C8H12CdCl2N6O6 (P-1) by r2SCAN+rVV10 shifted to the HSE06 gap -> optical absorption edge at 1 μm⁻¹ (direct transitions only) 4.05 eV, calculated absorption edge offset above Eg 0.04 eV, optical absorption edge at 10 μm⁻¹ (direct transitions only) 4.06 eV, absorption coefficient at 589 nm from direct transitions 0.00 per μm, maximum theoretical PV efficiency for a 0.5-micrometer-thick absorber (direct absorption only) 0.0 %
ordered CaTe0.2Se0.8 (I4/m) by r2SCAN+rVV10 shifted to the HSE06 gap -> optical absorption edge at 1 μm⁻¹ (direct transitions only) 3.57 eV, calculated absorption edge offset above Eg 0.80 eV, optical absorption edge at 10 μm⁻¹ (direct transitions only) 3.91 eV, absorption coefficient at 589 nm from direct transitions 0.00 per μm, maximum theoretical PV efficiency for a 0.5-micrometer-thick absorber (direct absorption only) 1.1 %
Ba4HfO6 (R-3c) by r2SCAN shifted to the HSE06 gap -> optical absorption edge at 1 μm⁻¹ (direct transitions only) 4.85 eV, calculated absorption edge offset above Eg 0.34 eV, optical absorption edge at 10 μm⁻¹ (direct transitions only) 4.99 eV, absorption coefficient at 589 nm from direct transitions 0.00 per μm, maximum theoretical PV efficiency for a 0.5-micrometer-thick absorber (direct absorption only) 0.0 %
MnNpCl5 (C2/c) by r2SCAN+U+rVV10 shifted to the HSE06 gap -> optical absorption edge at 1 μm⁻¹ (direct transitions only) 3.73 eV, calculated absorption edge offset above Eg 0.15 eV, optical absorption edge at 10 μm⁻¹ (direct transitions only) 4.63 eV, absorption coefficient at 589 nm from direct transitions 0.00 per μm, maximum theoretical PV efficiency for a 0.5-micrometer-thick absorber (direct absorption only) 0.4 %
La8O8Te3Se (P4/mmm) by r2SCAN shifted to the HSE06 gap -> optical absorption edge at 1 μm⁻¹ (direct transitions only) 2.96 eV, calculated absorption edge offset above Eg 0.22 eV, optical absorption edge at 10 μm⁻¹ (direct transitions only) 3.13 eV, absorption coefficient at 589 nm from direct transitions 0.00 per μm, maximum theoretical PV efficiency for a 0.5-micrometer-thick absorber (direct absorption only) 4.8 %
Cs2HfCl2F4 (C2/m) by r2SCAN+rVV10 shifted to the HSE06 gap -> optical absorption edge at 1 μm⁻¹ (direct transitions only) 7.37 eV, calculated absorption edge offset above Eg 0.05 eV, optical absorption edge at 10 μm⁻¹ (direct transitions only) 7.49 eV, absorption coefficient at 589 nm from direct transitions 0.00 per μm, maximum theoretical PV efficiency for a 0.5-micrometer-thick absorber (direct absorption only) 0.0 %
usovite-type Ba2CaCuFe2F14 by r2SCAN+U shifted to the HSE06 gap -> optical absorption edge at 1 μm⁻¹ (direct transitions only) 6.52 eV, calculated absorption edge offset above Eg 1.83 eV, optical absorption edge at 10 μm⁻¹ (direct transitions only) 6.60 eV, absorption coefficient at 589 nm from direct transitions 0.00 per μm, maximum theoretical PV efficiency for a 0.5-micrometer-thick absorber (direct absorption only) 0.0 %
C12H15Cl2NO2S (Cc) by r2SCAN+rVV10 shifted to the HSE06 gap -> optical absorption edge at 1 μm⁻¹ (direct transitions only) 4.83 eV, calculated absorption edge offset above Eg 0.02 eV, optical absorption edge at 10 μm⁻¹ (direct transitions only) 4.84 eV, absorption coefficient at 589 nm from direct transitions 0.00 per μm, maximum theoretical PV efficiency for a 0.5-micrometer-thick absorber (direct absorption only) 0.0 %
Nd2Fe2O3Se2 (I4/mmm) by r2SCAN shifted to the HSE06 gap (remark: 4f levels left out) -> optical absorption edge at 1 μm⁻¹ (direct transitions only) 3.25 eV, calculated absorption edge offset above Eg 0.35 eV, optical absorption edge at 10 μm⁻¹ (direct transitions only) 3.29 eV, absorption coefficient at 589 nm from direct transitions 0.00 per μm, maximum theoretical PV efficiency for a 0.5-micrometer-thick absorber (direct absorption only) 2.4 %
CsNa3TiO4 (P-1) by r2SCAN shifted to the HSE06 gap -> optical absorption edge at 1 μm⁻¹ (direct transitions only) 5.83 eV, calculated absorption edge offset above Eg 0.70 eV, optical absorption edge at 10 μm⁻¹ (direct transitions only) 6.29 eV, absorption coefficient at 589 nm from direct transitions 0.00 per μm, maximum theoretical PV efficiency for a 0.5-micrometer-thick absorber (direct absorption only) 0.0 %
KMg2MoF8 (C2/m) by r2SCAN+U shifted to the HSE06 gap -> optical absorption edge at 1 μm⁻¹ (direct transitions only) 7.71 eV, calculated absorption edge offset above Eg 3.30 eV, optical absorption edge at 10 μm⁻¹ (direct transitions only) 8.23 eV, absorption coefficient at 589 nm from direct transitions 0.00 per μm, maximum theoretical PV efficiency for a 0.5-micrometer-thick absorber (direct absorption only) 0.0 %
Na5GdMo4O16 (I41/a) by r2SCAN shifted to the HSE06 gap -> optical absorption edge at 1 μm⁻¹ (direct transitions only) 5.51 eV, calculated absorption edge offset above Eg 0.10 eV, optical absorption edge at 10 μm⁻¹ (direct transitions only) 5.61 eV, absorption coefficient at 589 nm from direct transitions 0.00 per μm, maximum theoretical PV efficiency for a 0.5-micrometer-thick absorber (direct absorption only) 0.0 %
alpha-Na3UO4 by r2SCAN+U shifted to the HSE06 gap -> optical absorption edge at 1 μm⁻¹ (direct transitions only) 4.83 eV, calculated absorption edge offset above Eg 1.13 eV, optical absorption edge at 10 μm⁻¹ (direct transitions only) 5.54 eV, absorption coefficient at 589 nm from direct transitions 0.00 per μm, maximum theoretical PV efficiency for a 0.5-micrometer-thick absorber (direct absorption only) 0.1 %
Cs6PbF8 (R-3) by r2SCAN shifted to the HSE06 gap with spin–orbit coupling -> optical absorption edge at 1 μm⁻¹ (direct transitions only) 5.70 eV, calculated absorption edge offset above Eg 0.03 eV, optical absorption edge at 10 μm⁻¹ (direct transitions only) 5.70 eV, absorption coefficient at 589 nm from direct transitions 0.00 per μm, maximum theoretical PV efficiency for a 0.5-micrometer-thick absorber (direct absorption only) 0.0 %
Li2Pd(OH)6 (P-3) by r2SCAN+rVV10 shifted to the HSE06 gap -> optical absorption edge at 1 μm⁻¹ (direct transitions only) 4.16 eV, calculated absorption edge offset above Eg 0.29 eV, optical absorption edge at 10 μm⁻¹ (direct transitions only) 4.40 eV, absorption coefficient at 589 nm from direct transitions 0.00 per μm, maximum theoretical PV efficiency for a 0.5-micrometer-thick absorber (direct absorption only) 0.0 %
Li2Zn(CO3)2 (R-3) by r2SCAN shifted to the HSE06 gap -> optical absorption edge at 1 μm⁻¹ (direct transitions only) 6.67 eV, calculated absorption edge offset above Eg 0.92 eV, optical absorption edge at 10 μm⁻¹ (direct transitions only) 7.06 eV, absorption coefficient at 589 nm from direct transitions 0.00 per μm, maximum theoretical PV efficiency for a 0.5-micrometer-thick absorber (direct absorption only) 0.0 %